Computed values

Crystal & Space group & Method & Remark & Result & experiment \\
\hline
intermetallic Sc2Cu2Bi & P4/mbm & r²SCAN & - & mean atomic volume 18.9 A^3/atom & - \\
C25H34O3 & P1 & r2SCAN+rVV10 & - & calculated lowest direct bandgap 3.19 eV & - \\
calcium nickel silicide Ca2Ni2Si & Immm & r²SCAN & - & minimum nickel–silicon bond distance d_min 2.31 Å; minimum calcium–nickel bond distance d_min 2.96 Å & - \\
InSiSe3 & P-31m & r2SCAN + SOC & - & valence-band spin splitting Δv 0.00 meV; VB spin-splitting coefficient α 0.00 eV Å; spin-splitting energy ΔE (CB) 0.00 meV; conduction-band spin-splitting coefficient α 0.00 eV Å & - \\
AuGeTe3 & C2/m & r2SCAN+rVV10 & - & lightness (L*) 70; a* 4; yellowness (b*) 4; C* (CIELAB color) 6 & - \\
HgGaTeCl & P3m1 & r2SCAN+rVV10 & - & formation enthalpy -0.55 eV atom⁻¹ & - \\
thallium magnesium tin sulfide Tl2MgSn2S6 & C2/m & r2SCAN+rVV10 & - & 6s orbital population per Tl atom (occupied states) 1.9; occupied Tl 6s band centre relative to the VBM -4.36 eV; 6p orbital population per Tl atom (occupied states) 0.9; 5s orbital population per Sn atom (occupied states) 1.2; occupied Sn 5s band centre relative to the VBM -8.21 eV; 5p orbital population per Sn atom (occupied states) 2.0 & - \\
intermetallic Mg2In & Immm & r²SCAN & - & ε′(633 nm) -38; Im(ε) at 633 nm 27 & - \\
uranium tungsten oxide UWO5 & P222_1 & HSE06 & - & calculated energy band gap 1.06 eV & - \\
intermetallic La3Cu3Ga2 & Cmcm & r²SCAN & - & interband imaginary permittivity ε″ at 0.5 eV 70; interband imaginary permittivity ε″ at 0.75 eV 58; interband imaginary permittivity ε″ at 1 eV 43; interband imaginary permittivity ε″ at 1.25 eV 33; interband imaginary permittivity ε″ at 1.5 eV 28; interband imaginary permittivity ε″ at 2 eV 18 & - \\
MgZrZnIn & Pmmm & r²SCAN & - & 4d orbital population per Zr atom (occupied states) 3.6; zirconium 4d band centre (filled states only, Fermi level at zero) -1.55 eV; 3d orbital population per Zn atom (occupied states) 10; zinc 3d band centre (filled states only, Fermi level at zero) -7.15 eV; 5s orbital population per In atom (occupied states) 1.4; indium 5s band centre (filled states only, Fermi level at zero) -5.97 eV & - \\
CuAu-ordered InGaSb2 & - & r2SCAN+rVV10 & - & average Bader charge of In 0.50 e; average Bader charge of Ga 0.40 e; average Bader charge of Sb -0.45 e & - \\
lanthanum protactinium vanadium oxide LaPaV2O8 & I-4 & r²SCAN & - & effective mass of electrons 4.20 m0 & - \\
intermetallic ScMgRuPt & F-43m & r²SCAN & - & mean Sc Bader volume 9.6 Å3; mean Mg Bader volume 5.1 Å3; mean Ru Bader volume 22.6 Å3; mean Pt Bader volume 26.3 Å3 & - \\
calcium lanthanum tin oxide CaLa2SnO6 & R-3 & r2SCAN shifted to the HSE06 gap & - & direct optical absorption onset E_onset at 1 μm⁻¹ 6.13 eV; calculated onset–gap separation (E_onset − E_gap) 0.34 eV; direct optical absorption onset E_onset at 10 μm⁻¹ 6.30 eV; direct contribution to the absorption coefficient at 589 nm 0.00 per μm; ideal solar cell efficiency η (thickness L = 0.5 μm, direct absorption) 0.0 % & - \\
holmium nitride HoN & Fm-3m & r²SCAN & 4f levels left out & hull distance 0.0 meV/atom; crystallographic density Dx 10.4 g cm⁻³ & density = 10.26 g/cm³ (cubic, theoretical) \\